Calculated properties

C2H5-precovered Mo(110) (3.6 C2H5 per nm²) with adsorbed MoO2Br2, surface cell area 1.12 nm² / r2SCAN+rVV10//rev-vdW-DF2 (remark: the same calculation in rev-vdW-DF2 missed its lab check on clean surfaces; the layer rearranges into a higher form than its reference, and a lower one may exist; it may split as it lands) / adsorption energy relative to that on the clean surface (positive = destabilized) 1.01 eV
Rh(CH3NC(CH3)NCH2)(CO)2 adsorbed on Rh(111) precovered with 23.5 B per nm², surface cell area 1.57 nm² / optB88-vdW//rev-vdW-DF2 (remark: the same calculation in rev-vdW-DF2 missed its lab check on clean surfaces; the surface itself rearranges; the layer rearranges into a lower form than its reference; an adsorbed state may be short-lived; a bond is so stretched that an adsorbate may be little more than its pieces; a ligand is bound by another atom than usual; the search may have missed a lower arrangement of the layer; it binds differently on the clean surface) / adsorption energy relative to that on the clean surface (positive = destabilized) -0.05 eV
H adatom on Cp-covered Ru(10-15) (2.4 Cp nm⁻²), surface cell area 1.69 nm² / rev-vdW-DF2 (remark: this method missed its lab check on clean surfaces; the search may have missed a lower arrangement of the layer; the clean surface's cell may differ in width) / adsorption energy relative to that on the clean surface (positive = destabilized) 0.05 eV
MoF6 on Si-terminated tetragonal MoSi2(112) with 19.4 preadsorbed Mo atoms per nm², surface cell area 1.24 nm² / optB88-vdW//rev-vdW-DF2 (remark: the same calculation in rev-vdW-DF2 missed its lab check on clean surfaces; the surface itself rearranges; the layer rearranges into a lower form than its reference; an adsorbed state may be short-lived; a ligand has nearly left the adsorbed molecule; it binds differently on the clean surface) / adsorption energy relative to that on the clean surface (positive = destabilized) -2.77 eV
Ni(cyclo[CCHCHCHCH]) adsorbed on Al/Ni-terminated NiAl(110) precovered with 3.2 I per nm², surface cell area 0.94 nm² / optB88-vdW//rev-vdW-DF2 (remark: the same calculation in rev-vdW-DF2 missed its lab check on clean surfaces; it binds differently on the clean surface) / adsorption energy relative to that on the clean surface (positive = destabilized) -0.20 eV
SiH3SiHSiH3 adsorbed on Ru/Si-terminated CsCl-type RuSi(110) precovered with 1.2 dmbd per nm², 1.7 nm² cell, dmbd: 2,3-dimethylbutadiene / optB88-vdW//rev-vdW-DF2 (remark: the same calculation in rev-vdW-DF2 missed its lab check on clean surfaces; a bond is so stretched that an adsorbate may be little more than its pieces; an adsorbed state may be short-lived; the clean surface's cell may differ in width) / adsorption energy relative to that on the clean surface (positive = destabilized) 0.47 eV
Cu(acac)2 adsorbed on Al-terminated θ-CuAl2(001) precovered with 5.5 CH3 per nm², 1.83 nm² cell, acac: acetylacetonate / r2SCAN+rVV10//rev-vdW-DF2 (remark: the same calculation in rev-vdW-DF2 missed its lab check on clean surfaces; a bond is so stretched that an adsorbate may be little more than its pieces; the layer rearranges into a higher form than its reference, and a lower one may exist; it may split as it lands) / adsorption energy relative to that on the clean surface (positive = destabilized) 0.78 eV
SiH4 adsorbed on Ni-terminated δ-Ni2Si(100) (axes b < a < c) precovered with 1.9 (EtCp) per nm², surface cell area 1.57 nm² / r2SCAN+rVV10//rev-vdW-DF2 (remark: the same calculation in rev-vdW-DF2 missed its lab check on clean surfaces; it may split as it lands; the clean surface's cell may differ in width) / adsorption energy relative to that on the clean surface (positive = destabilized) 0.50 eV
N2H4 on MeCp-covered Ir(111) (MeCp coverage 1.2 nm⁻²), surface cell area 1.61 nm² / optB88-vdW//rev-vdW-DF2 (remark: the same calculation in rev-vdW-DF2 missed its lab check on clean surfaces; the clean surface's cell may differ in width) / adsorption energy relative to that on the clean surface (positive = destabilized) 0.24 eV
Co(CO)3(NO) on the Co/Si-terminated (100) surface of CoSi at an initial Cl coverage of 6.8 atoms nm⁻², surface cell area 1.17 nm² / optB88-vdW//rev-vdW-DF2 (remark: the same calculation in rev-vdW-DF2 missed its lab check on clean surfaces; the surface itself rearranges; a bond is so stretched that an adsorbate may be little more than its pieces; the layer rearranges into a higher form than its reference, and a lower one may exist; a pose with a barely broken bond is lower; an adsorbed state may be short-lived; it may split as it lands) / adsorption energy relative to that on the clean surface (positive = destabilized) 0.48 eV
SiH2Cl2 adsorbed on the Cl-precovered Si-terminated C54-TiSi2(111) surface (10.3 Cl/nm²), surface cell area 1.36 nm² / rev-vdW-DF2 (remark: this method missed its lab check on clean surfaces; the surface itself rearranges; the layer rearranges into a lower form than its reference; an adsorbed state may be short-lived; the layer has a lower arrangement that the search missed; may include a further rebuilding of the surface; it binds differently on the clean surface) / adsorption energy relative to that on the clean surface (positive = destabilized) 0.18 eV
RuCp2 adsorbed on Al-terminated RuAl(100) precovered with 22.3 Ru per nm², 1.61 nm² cell / optB88-vdW//rev-vdW-DF2 (remark: the same calculation in rev-vdW-DF2 missed its lab check on clean surfaces; it may split as it lands; the search may have missed a lower arrangement of the layer; it binds differently on the clean surface) / adsorption energy relative to that on the clean surface (positive = destabilized) -4.99 eV
Si3H8 coadsorbed with a pre-existing Cp adlayer (1.9 per nm²) on Ni/Si-terminated NiSi(111), surface cell area 1.54 nm² / r2SCAN+rVV10//rev-vdW-DF2 (remark: the same calculation in rev-vdW-DF2 missed its lab check on clean surfaces; an adsorbed state may be short-lived; the clean surface's cell may differ in width) / adsorption energy relative to that on the clean surface (positive = destabilized) 0.05 eV